Simulation summary

Task: estimate the r2SCAN+rVV10 shifted to the HSE06 gap result for K3CeP2S8 in P21/c.
Answer: optical absorption edge at 1 μm⁻¹ (direct transitions only) 4.22 eV, calculated offset of the absorption onset above the band gap 0.77 eV, optical absorption edge at 10 μm⁻¹ (direct transitions only) 5.67 eV, α_dir(589 nm) 0.00 per μm and photovoltaic efficiency limit of a 0.5 μm film from direct optical transitions 0.2 %

Task: estimate the r2SCAN+rVV10 shifted to the HSE06 gap result for Mg3SnBr8 in R-3m.
Answer: optical absorption edge at 1 μm⁻¹ (direct transitions only) 3.90 eV, calculated offset of the absorption onset above the band gap 0.38 eV, optical absorption edge at 10 μm⁻¹ (direct transitions only) 4.06 eV, α_dir(589 nm) 0.00 per μm and photovoltaic efficiency limit of a 0.5 μm film from direct optical transitions 0.1 %

Q: What does r2SCAN+rVV10 shifted to the HSE06 gap give for C15H12O2S in P-1?
A: The optical absorption edge at 1 μm⁻¹ (direct transitions only) is 3.78 eV, the calculated offset of the absorption onset above the band gap is 0.07 eV, the optical absorption edge at 10 μm⁻¹ (direct transitions only) is 3.80 eV, the α_dir(589 nm) is 0.00 per μm and the photovoltaic efficiency limit of a 0.5 μm film from direct optical transitions is 0.3 %.

Q: What does r2SCAN+rVV10 shifted to the HSE06 gap give for Ag2MnP2S6 in C2/c?
A: The optical absorption edge at 1 μm⁻¹ (direct transitions only) is 3.47 eV, the calculated offset of the absorption onset above the band gap is 0.21 eV, the optical absorption edge at 10 μm⁻¹ (direct transitions only) is 3.93 eV, the α_dir(589 nm) is 0.00 per μm and the photovoltaic efficiency limit of a 0.5 μm film from direct optical transitions is 1.5 %.

Q: What does r2SCAN shifted to the HSE06 gap give for barium zirconium borate in R-3c?
A: The optical absorption edge at 1 μm⁻¹ (direct transitions only) is 6.49 eV, the calculated offset of the absorption onset above the band gap is 0.45 eV, the optical absorption edge at 10 μm⁻¹ (direct transitions only) is 6.68 eV, the α_dir(589 nm) is 0.00 per μm and the photovoltaic efficiency limit of a 0.5 μm film from direct optical transitions is 0.0 %.

Q: What does r2SCAN+rVV10 shifted to the HSE06 gap give for C4H8N2O5 in Pnma?
A: The optical absorption edge at 1 μm⁻¹ (direct transitions only) is 5.76 eV, the calculated offset of the absorption onset above the band gap is 0.15 eV, the optical absorption edge at 10 μm⁻¹ (direct transitions only) is 6.00 eV, the α_dir(589 nm) is 0.00 per μm and the photovoltaic efficiency limit of a 0.5 μm film from direct optical transitions is 0.0 %.

Q: What does r2SCAN shifted to the HSE06 gap give for Ba2UO2(PO4)2 in P-1?
A: The optical absorption edge at 1 μm⁻¹ (direct transitions only) is 4.24 eV, the calculated offset of the absorption onset above the band gap is 0.02 eV, the optical absorption edge at 10 μm⁻¹ (direct transitions only) is 4.65 eV, the α_dir(589 nm) is 0.00 per μm and the photovoltaic efficiency limit of a 0.5 μm film from direct optical transitions is 0.0 %.

Task: estimate the r2SCAN+U+rVV10 shifted to the HSE06 gap result for RbCo2SbCl8 in R-3.
Answer: optical absorption edge at 1 μm⁻¹ (direct transitions only) 3.81 eV, calculated offset of the absorption onset above the band gap 0.03 eV, optical absorption edge at 10 μm⁻¹ (direct transitions only) 3.82 eV, α_dir(589 nm) 0.00 per μm and photovoltaic efficiency limit of a 0.5 μm film from direct optical transitions 0.2 %